Calculated properties

Within PBEsol, the (1 0 0) face of BiLa<sub>2</sub>Rh<sub>2</sub> (#127) (11.5 Å thick) is found to have a WF of 2.81 eV.
Copper at the silver position (CuAg) in gamma-CuTi-type AgTi (site fraction 1/16) was studied in r2SCAN+rVV10, where its substitution energy equals 0.22 eV.
The (1 1 0) face of O<sub>3</sub>SrTc (#12) (10.4 Å thick) was studied in HSE06, where its calculated E<sub>gap</sub> equals 1.71 eV.
Tin at the indium position (SnIn) in FIn<sub>2</sub>NSr<sub>6</sub> (#225) (site fraction 1/8) was studied in r2SCAN, where its length of lattice vector a equals 10.56 Å, its average distance from the dopant site to its 12 nearest neighbors equals 3.692 Å and its volumetric strain based on volume per atom equals -0.564 %.
A neutral native tin interstitial (Sn<sub>i</sub>) in HfO<sub>6</sub>SiSn<sub>2</sub> (#146) (40-site supercell, all Δμ = 0 relative to the elemental phases) was studied in r2SCAN+rVV10 (remark: doubtful), where its formation enthalpy equals 2.18 eV.
A neutral Sr vacancy (14-fold site) in Sr5Ge2Sb (Fmmm) (32-atom cell, from the pure elements) was studied in vdW-DF2 (remark: doubtful: it includes the strain energy of another functional's geometry), where its formation enthalpy equals 0.75 eV.
Ag<sub>5</sub>IrNi (#8) was studied in r2SCAN, where its near-Fermi-level density of states (DOS, window half-width ≈ 0.4 eV) equals 0.749 states/eV per atom.
C<sub>2</sub>N<sub>4</sub>Ti<sub>5</sub>V (#8) was studied in AM05, where its near-Fermi-level density of states (DOS, window half-width ≈ 0.4 eV) equals 0.392 states/eV per atom.
A neutral Al vacancy (site 4 of 4) in InGaAl4P6 (P3m1) (48-atom cell) was studied in HSE06 (remark: doubtful: the moment doesn't fit the electron count, so bands are partly filled on this k-mesh), where its calculated largest energy gap near the Fermi level equals 0.890 eV, its calculated gap between the highest occupied and lowest unoccupied levels equals 0.000 eV, its net μ<sub>spin</sub> per cell equals 1.5 Bohr magnetons and its largest atomic spin magnetic moment equals 0.304 Bohr magnetons.
Within r2SCAN, the (11-20) face of Cu<sub>2</sub>Ga<sub>2</sub>MgSr (#164) (8.5 Å thick) is found to have an E<sub>surf</sub> of 1.00 J/m^2.
The (110) surface of HfAu2Zn (Fm-3m) (4.6 Å film) was studied in HSE06, where its calculated E<sub>gap</sub> equals 0.00 eV.
A neutral titanium vacancy defect (VTi) (next to 8 Ti) in Rh<sub>3</sub>Ti<sub>4</sub> (#148) (Rh-rich limit, 28-atom supercell) was studied in optB88-vdW (remark: doubtful: it includes the strain energy of another functional's geometry), where its formation enthalpy equals -0.12 eV.
Within HSE06, the (1 1 0) face of Hf<sub>5</sub>InRu<sub>4</sub> (#123) (6.7 Å thick) is found to have a WF of 4.36 eV.
Within PBEsol, the (1 1 0) face of Al<sub>4</sub>Ni<sub>3</sub>Rh (#123) (10.2 Å thick) is found to have an E<sub>surf</sub> of 1.86 J/m^2.
AsFeTi (#189) was studied in r2SCAN, where its near-Fermi-level density of states (DOS, window half-width ≈ 0.4 eV) equals 0.733 states/eV per atom.
Aluminum at the tin position (AlSn) in S<sub>2</sub>Sn (#122) (site fraction 1/10) was studied in SCAN+rVV10 (remark: doubtful: it includes the strain energy of another functional's geometry), where its substitution energy equals -0.81 eV.